Simulation summary

| Formula | Symmetry | System | Functional | Remark | Result |
|---|---|---|---|---|---|
| zinc-blende GaAs | F-43m | P on As's site, neutral, 1e20 defects/cm³ | PBEsol (partly with r²SCAN force constants) + T-matrix and Boltzmann transport | the same calculation in r2SCAN missed its lab check | mode-averaged phonon-defect scattering rate at ν = 0.5 THz 0.0059 ns⁻¹; mode-averaged phonon-defect scattering rate at ν = 1 THz 0.11 ns⁻¹; mode-averaged phonon-defect scattering rate at ν = 1.5 THz 0.90 ns⁻¹; mode-averaged phonon-defect scattering rate at ν = 2 THz 6.1 ns⁻¹; mode-averaged phonon-defect scattering rate at ν = 3 THz 28 ns⁻¹; mode-averaged phonon-defect scattering rate at ν = 4 THz 4.4 ns⁻¹ |
| zinc-blende SiC | - | substitutional Sc on the Si site (Sc_{Si}), charge -1, no free-carrier scattering, 1e20 defects/cm³ | r²SCAN + T-matrix and Boltzmann transport | this method missed its lab check on dopants that give free carriers; the defect's scattering is probably a little low | mode-averaged phonon-defect scattering rate at ν = 2 THz 0.23 ns⁻¹; mode-averaged phonon-defect scattering rate at ν = 3 THz 1.5 ns⁻¹; mode-averaged phonon-defect scattering rate at ν = 4 THz 8.1 ns⁻¹; mode-averaged phonon-defect scattering rate at ν = 6 THz 270 ns⁻¹; mode-averaged phonon-defect scattering rate at ν = 8 THz 130 ns⁻¹; mode-averaged phonon-defect scattering rate at ν = 12 THz 54 ns⁻¹ |
| beta-Si3N4 | - | substitutional Al on the Si site (Al_{Si}), charge -1, no free-carrier scattering, 1e20 defects/cm³ | PBEsol (partly with r²SCAN force constants) + T-matrix and Boltzmann transport | the same calculation in r2SCAN missed its lab check on dopants that give free carriers; the defect's scattering is probably a little low; this method makes the pure crystal's conductivity far too high | mode-averaged phonon-defect scattering rate at ν = 2 THz 0.16 ns⁻¹; mode-averaged phonon-defect scattering rate at ν = 3 THz 1.5 ns⁻¹; mode-averaged phonon-defect scattering rate at ν = 4 THz 2.3 ns⁻¹; mode-averaged phonon-defect scattering rate at ν = 6 THz 19 ns⁻¹; mode-averaged phonon-defect scattering rate at ν = 8 THz 48 ns⁻¹; mode-averaged phonon-defect scattering rate at ν = 12 THz 43 ns⁻¹ |
| zinc-blende InP | F-43m, No. 216 | substitutional Pt on the In site (Pt_{In}), charge -1, no free-carrier scattering, 1e20 defects/cm³ | r²SCAN + T-matrix and Boltzmann transport | this method missed its lab check on dopants that give free carriers; the defect's scattering is probably a little low; rough, as its electronic state depends on the k-points | mode-averaged phonon-defect scattering rate at ν = 0.5 THz 0.13 ns⁻¹; mode-averaged phonon-defect scattering rate at ν = 1 THz 4.5 ns⁻¹; mode-averaged phonon-defect scattering rate at ν = 1.5 THz 78 ns⁻¹; mode-averaged phonon-defect scattering rate at ν = 2 THz 56 ns⁻¹; mode-averaged phonon-defect scattering rate at ν = 3 THz 39 ns⁻¹ |
| zinc-blende InAs | F-43m | Sb on In's site, charge +2, no free-carrier scattering, 1e20 defects/cm³ | r²SCAN + T-matrix and Boltzmann transport | this method missed its lab check on dopants that give free carriers; the defect's scattering is probably a little low; the host's gap nearly or wholly closes in this functional | mode-averaged phonon-defect scattering rate at ν = 0.5 THz 0.013 ns⁻¹; mode-averaged phonon-defect scattering rate at ν = 1 THz 0.46 ns⁻¹; mode-averaged phonon-defect scattering rate at ν = 1.5 THz 34 ns⁻¹; mode-averaged phonon-defect scattering rate at ν = 2 THz 31 ns⁻¹ |
| cubic AlAs | - | substitutional H on the As site (H_{As}), charge +2, H relaxed off the site, no free-carrier scattering, 1e20 defects/cm³ | r²SCAN + T-matrix and Boltzmann transport | this method missed its lab check on dopants that give free carriers; the defect's scattering is probably a little low | mode-averaged phonon-defect scattering rate at ν = 0.5 THz 0.099 ns⁻¹; mode-averaged phonon-defect scattering rate at ν = 1 THz 1.8 ns⁻¹; mode-averaged phonon-defect scattering rate at ν = 1.5 THz 12 ns⁻¹; mode-averaged phonon-defect scattering rate at ν = 2 THz 58 ns⁻¹; mode-averaged phonon-defect scattering rate at ν = 3 THz 100 ns⁻¹; mode-averaged phonon-defect scattering rate at ν = 4 THz 110 ns⁻¹ |
| w-AlN | - | substitutional Pd on the Al site (Pd_{Al}), neutral, 3 unpaired electrons, 1e20 defects/cm³ | r²SCAN + T-matrix and Boltzmann transport | this method missed its lab check; leaves out scattering by the defect's spin or reorientation | mode-averaged phonon-defect scattering rate at ν = 2 THz 3.5 ns⁻¹; mode-averaged phonon-defect scattering rate at ν = 3 THz 250 ns⁻¹; mode-averaged phonon-defect scattering rate at ν = 4 THz 170 ns⁻¹; mode-averaged phonon-defect scattering rate at ν = 6 THz 56 ns⁻¹; mode-averaged phonon-defect scattering rate at ν = 8 THz 83 ns⁻¹; mode-averaged phonon-defect scattering rate at ν = 12 THz 100 ns⁻¹ |
| wurtzite GaN | P63mc, No. 186 | substitutional Li on the Ga site (Li_{Ga}), charge -2, no free-carrier scattering, 1e20 defects/cm³ | HSE06 (partly with r²SCAN force constants) + T-matrix and Boltzmann transport | the same calculation in r2SCAN missed its lab check on dopants that give free carriers; the defect's scattering is probably a little low | mode-averaged phonon-defect scattering rate at ν = 1 THz 0.086 ns⁻¹; mode-averaged phonon-defect scattering rate at ν = 1.5 THz 0.42 ns⁻¹; mode-averaged phonon-defect scattering rate at ν = 2 THz 1.3 ns⁻¹; mode-averaged phonon-defect scattering rate at ν = 3 THz 6.4 ns⁻¹; mode-averaged phonon-defect scattering rate at ν = 4 THz 25 ns⁻¹; mode-averaged phonon-defect scattering rate at ν = 6 THz 65 ns⁻¹ |
| cubic magnesium oxide MgO | Fm-3m, No. 225 | Zn interstitial defect (Zn_{i}), charge +2, no free-carrier scattering, 1e20 defects/cm³ | HSE06 (partly with r²SCAN force constants) + T-matrix and Boltzmann transport | the same calculation in r2SCAN missed its lab check on dopants that give free carriers; the defect's scattering is probably a little low | mode-averaged phonon-defect scattering rate at ν = 2 THz 660 ns⁻¹; mode-averaged phonon-defect scattering rate at ν = 3 THz 750 ns⁻¹; mode-averaged phonon-defect scattering rate at ν = 4 THz 350 ns⁻¹; mode-averaged phonon-defect scattering rate at ν = 6 THz 340 ns⁻¹; mode-averaged phonon-defect scattering rate at ν = 8 THz 210 ns⁻¹; mode-averaged phonon-defect scattering rate at ν = 12 THz 320 ns⁻¹ |
| ZnInGaO4 | R3m | As on Ga's site, ordered model, charge +2, no free-carrier scattering, 1e20 defects/cm³ | PBEsol (partly with r²SCAN force constants) + T-matrix and Boltzmann transport | the same calculation in r2SCAN missed its lab check on dopants that give free carriers; the defect's scattering is probably a little low; the real, disordered material conducts heat much less well | mode-averaged phonon-defect scattering rate at ν = 0.5 THz 0.012 ns⁻¹; mode-averaged phonon-defect scattering rate at ν = 1 THz 0.16 ns⁻¹; mode-averaged phonon-defect scattering rate at ν = 1.5 THz 0.67 ns⁻¹; mode-averaged phonon-defect scattering rate at ν = 2 THz 2.3 ns⁻¹; mode-averaged phonon-defect scattering rate at ν = 3 THz 22 ns⁻¹; mode-averaged phonon-defect scattering rate at ν = 4 THz 40 ns⁻¹ |
| alpha-Al2O3 | R-3c | Li on Al's site, charge -2, no free-carrier scattering, 1e20 defects/cm³ | PBEsol (partly with r²SCAN force constants) + T-matrix and Boltzmann transport | the same calculation in r2SCAN missed its lab check on dopants that give free carriers; the defect's scattering is probably a little low | mode-averaged phonon-defect scattering rate at ν = 2 THz 0.33 ns⁻¹; mode-averaged phonon-defect scattering rate at ν = 3 THz 1.5 ns⁻¹; mode-averaged phonon-defect scattering rate at ν = 4 THz 4.3 ns⁻¹; mode-averaged phonon-defect scattering rate at ν = 6 THz 30 ns⁻¹; mode-averaged phonon-defect scattering rate at ν = 8 THz 75 ns⁻¹; mode-averaged phonon-defect scattering rate at ν = 12 THz 140 ns⁻¹ |
| cubic BAs | - | Ta interstitial defect (Ta_{i}), charge +1, no free-carrier scattering, 1e20 defects/cm³ | r²SCAN + T-matrix and Boltzmann transport | this method missed its lab check on dopants that give free carriers | mode-averaged phonon-defect scattering rate at ν = 1.5 THz 8.5 ns⁻¹; mode-averaged phonon-defect scattering rate at ν = 2 THz 47 ns⁻¹; mode-averaged phonon-defect scattering rate at ν = 3 THz 300 ns⁻¹; mode-averaged phonon-defect scattering rate at ν = 4 THz 180 ns⁻¹; mode-averaged phonon-defect scattering rate at ν = 6 THz 140 ns⁻¹; mode-averaged phonon-defect scattering rate at ν = 8 THz 120 ns⁻¹ |
| diamond-cubic Ge | - | Cu substitutional (Cu_{Ge}), charge -3, no free-carrier scattering, 1e20 defects/cm³ | PBEsol (partly with r²SCAN force constants) + T-matrix and Boltzmann transport | the same calculation in r2SCAN missed its lab check on dopants that give free carriers; from a small supercell, whose images affect the defect strongly; the host's gap nearly or wholly closes in this functional; sensitive to a small gap between the defect's levels | mode-averaged phonon-defect scattering rate at ν = 0.5 THz 0.11 ns⁻¹; mode-averaged phonon-defect scattering rate at ν = 1 THz 2.2 ns⁻¹; mode-averaged phonon-defect scattering rate at ν = 1.5 THz 31 ns⁻¹; mode-averaged phonon-defect scattering rate at ν = 2 THz 99 ns⁻¹; mode-averaged phonon-defect scattering rate at ν = 3 THz 58 ns⁻¹; mode-averaged phonon-defect scattering rate at ν = 4 THz 6.0 ns⁻¹ |
| cubic diamond (C) | - | Zn interstitial defect (Zn_{i}), neutral, 1e20 defects/cm³ | HSE06 (partly with r²SCAN force constants) + T-matrix and Boltzmann transport | the same calculation in r2SCAN missed its lab check; from a small supercell, whose images affect the defect strongly | mode-averaged phonon-defect scattering rate at ν = 4 THz 3.1 ns⁻¹; mode-averaged phonon-defect scattering rate at ν = 6 THz 79 ns⁻¹; mode-averaged phonon-defect scattering rate at ν = 8 THz 530 ns⁻¹; mode-averaged phonon-defect scattering rate at ν = 12 THz 200 ns⁻¹; mode-averaged phonon-defect scattering rate at ν = 16 THz 200 ns⁻¹; mode-averaged phonon-defect scattering rate at ν = 24 THz 160 ns⁻¹ |
| wurtzite BeO | P63mc | Cr on Be's site, charge -1, 5 unpaired electrons, no free-carrier scattering, 1e20 defects/cm³ | r²SCAN + T-matrix and Boltzmann transport | this method missed its lab check on dopants that give free carriers; the defect's scattering is probably a little low; leaves out scattering by the defect's spin or reorientation | mode-averaged phonon-defect scattering rate at ν = 3 THz 11 ns⁻¹; mode-averaged phonon-defect scattering rate at ν = 4 THz 430 ns⁻¹; mode-averaged phonon-defect scattering rate at ν = 6 THz 68 ns⁻¹; mode-averaged phonon-defect scattering rate at ν = 8 THz 66 ns⁻¹; mode-averaged phonon-defect scattering rate at ν = 12 THz 130 ns⁻¹; mode-averaged phonon-defect scattering rate at ν = 16 THz 150 ns⁻¹ |
| zinc-blende BP | F-43m, No. 216 | substitutional As on the P site (As_{P}), neutral, 1e20 defects/cm³ | PBEsol (partly with r²SCAN force constants) + T-matrix and Boltzmann transport | the same calculation in r2SCAN missed its lab check | mode-averaged phonon-defect scattering rate at ν = 1.5 THz 0.085 ns⁻¹; mode-averaged phonon-defect scattering rate at ν = 2 THz 0.30 ns⁻¹; mode-averaged phonon-defect scattering rate at ν = 3 THz 2.1 ns⁻¹; mode-averaged phonon-defect scattering rate at ν = 4 THz 13 ns⁻¹; mode-averaged phonon-defect scattering rate at ν = 6 THz 180 ns⁻¹; mode-averaged phonon-defect scattering rate at ν = 8 THz 75 ns⁻¹ |